Calculated properties

According to r2SCAN+rVV10, the dinickel boride (101)/calcium oxide (100) interface has a minimum interfacial distance of 2.04 Å and an interfacial dipole of 2.87 eV.
According to r2SCAN+rVV10, the titanium digermanide (111)/aluminum nitride (10-10) interface has a minimum interfacial distance of 1.96 Å and an interfacial dipole of 0.923 eV.
At the r2SCAN+rVV10 level, the gold(110)/barium zirconate (110) interface, lattice match 2 shows a minimum interfacial distance of 2.11 Å and an interfacial dipole of 0.751 eV.
At the r2SCAN+rVV10 level, the Sr2Nb5O9(001)/strontium oxide (100) interface shows a minimum interfacial distance of 2.36 Å and an interfacial dipole of 1.41 eV.
According to r2SCAN+rVV10, the titanium(10-10)/Ca4Bi2O(001) interface has a minimum interfacial distance of 2.87 Å and an interfacial dipole of 0.890 eV.
At the r2SCAN+rVV10 level, Fm-3m TiN(100) on Fm-3m LiF(100), fit 2 shows a minimum interfacial distance of 2.21 Å and an interfacial dipole of 0.834 eV.
According to r2SCAN+rVV10, the Ti2InN(10-10)/boron phosphide (110) interface has a minimum interfacial distance of 2.38 Å and an interfacial dipole of -1.17 eV.
According to r2SCAN+rVV10, P-3m1 TiTe2(0001) on R-3 NaBiO3(0001) has a minimum interfacial distance of 3.02 Å and an interfacial dipole of 0.631 eV.
At the r2SCAN+rVV10 level, the nickel monoaluminide (110)/monoclinic gallium oxide (100) interface shows a minimum interfacial distance of 1.94 Å and an interfacial dipole of 0.859 eV.
According to r2SCAN+rVV10, Pm-3m RuAl(100) on Fm-3m MgO(100) has a minimum interfacial distance of 2.22 Å and an interfacial dipole of 1.43 eV.
At the r2SCAN+rVV10 level, P4/nmm BiOBr(001) on P-43m Cu3NbSe4(100) shows a minimum interfacial distance of 2.49 Å.
At the r2SCAN+rVV10 level, the gold(111)/cubic zirconia(110) interface, lattice match 2 shows a minimum interfacial distance of 2.44 Å and an interfacial dipole of 1.25 eV.
According to r2SCAN+rVV10, the magnesium(10-10)/magnesium oxide (100) interface has a minimum interfacial distance of 2.20 Å and an interfacial dipole of 1.61 eV.
At the r2SCAN+rVV10 level, the zirconium silicon sulfide (001)/calcium sulfide (100) interface shows a minimum interfacial distance of 3.08 Å and an interfacial dipole of 0.181 eV.
According to r2SCAN+rVV10, the molybdenum phosphide (0001)/rhombohedral germanium telluride (11-20) interface has a minimum interfacial distance of 2.48 Å and an interfacial dipole of -0.0101 eV.
At the r2SCAN+rVV10 level, the aluminum(111)/magnesium tungstate (010) interface shows a minimum interfacial distance of 1.89 Å and an interfacial dipole of 0.584 eV.
At the r2SCAN+rVV10 level, the molybdenum(110)/magnesium cyanamide (01-12) interface shows a minimum interfacial distance of 2.14 Å and an interfacial dipole of 1.78 eV.
At the r2SCAN+rVV10 level, the copper(111)/gallium antimonide (111)B interface, lattice match 3 shows a minimum interfacial distance of 2.44 Å and an interfacial dipole of -0.0715 eV.
According to r2SCAN+rVV10, the aluminum(111)/sodium telluride (111) interface has a minimum interfacial distance of 2.94 Å and an interfacial dipole of 1.18 eV.
At the r2SCAN+rVV10 level, the Cu2SnTe3(101)/tetragonal zirconia(101) interface shows a minimum interfacial distance of 2.04 Å and an interfacial dipole of 0.146 eV.
According to r2SCAN+rVV10, the dimolybdenum carbide (111)/cubic carbon(100) interface has a minimum interfacial distance of 2.06 Å and an interfacial dipole of -0.976 eV.
At the r2SCAN+rVV10 level, I4/m Hf5Te4(110) on C2/m AlNbO4(20-1) shows a minimum interfacial distance of 2.07 Å and an interfacial dipole of -0.170 eV.
At the r2SCAN+rVV10 level, Fm-3m Al(111) on Cmcm Ca3VN3(010) shows a minimum interfacial distance of 1.97 Å and an interfacial dipole of 2.68 eV.
According to r2SCAN+rVV10, the PtSb(10-10)/strontium oxide (100) interface has a minimum interfacial distance of 2.03 Å and an interfacial dipole of 1.70 eV.